First-principles data

With DFT-PBE, we obtain for Mo2S3Te (P3m1) a calculated band gap of 0.26 eV. Calculations on BaSnO3 (Imma) (uniaxially strained by +0.8% along [001]) with HSE06@PBE yield a calculated band gap of 2.47 eV. In experiments on unstrained BaSnO3 (cubic perovskite, Pm-3m), the band gap is 3.0 eV (indirect, approximate).